Computed values

1. orthorhombic Se4 Sn1 Sr2 (Ama2, no. 40), point defect Va_Se^{0}: DFT (r2SCAN) vacancy-induced change in total magnetic moment 0.00 Bohr magnetons
2. Ag2InAlSe4 (I-4): DFT (r2SCAN) ρ_calc 5.31 g/cm^3, formation energy with respect to competing phases 1 meV atom⁻¹, cohesive energy (E_coh) 3.37 eV per atom
3. tetragonal Ba7 Cu16 O16 Yb1 (I-42m, no. 121): r2SCANh calculated bandgap energy 0.30 eV
4. monoclinic Ca2 O8 Ti3 (C2/m, no. 12): r2SCAN+rVV10 ρ_calc 3.69 g/cm^3, formation energy with respect to competing phases 19 meV atom⁻¹, cohesive energy (E_coh) 6.69 eV per atom
5. tetragonal TiBe12 (210) surface: DFT (r2SCAN) surface formation energy 2.64 J/m^2
6. MgB7 (Imma), Ni on B's site: r2SCAN, against HSE06's band edges defect donor level below the conduction band edge 0.88 eV, acceptor transition level relative to the valence band maximum 1.63 eV, deepest defect level measured from the nearest band edge 0.88 eV
7. orthorhombic Pb1 S1 Sc3 (Cmcm, no. 63): DFT (r2SCAN) ρ_calc 5.72 g/cm^3, formation energy with respect to competing phases 17 meV atom⁻¹, cohesive energy (E_coh) 4.72 eV per atom, Fermi-level density of states 0.76 per eV per atom
8. trigonal Li1 S6 Ti3 (P-3m1, no. 164): r2SCAN+rVV10 volume 17.8 Å³ per atom
9. cubic Ca1 Cu3 O12 Sn4 (Im-3, no. 204): r2SCAN+U ρ_calc 6.62 g/cm^3, formation energy with respect to competing phases 21 meV atom⁻¹
10. orthorhombic Cu1 S3 Tb4 (010) surface (Cmmm, no. 65): DFT (r2SCAN) surface formation energy 0.82 J/m^2
11. orthorhombic Cd1 S1 Te4 Zn4 (Imm2, no. 44): DFT (r2SCAN) calculated bandgap energy 1.51 eV
12. Li2GeO3 (Cmc21), (100) surface: DD-RSH-CAM, as a correction to r2SCAN+rVV10 ionization energy (IE) calculated with the DD-RSH-CAM hybrid functional 8.93 eV, E_vac − E_CBM (DD-RSH-CAM) 0.70 eV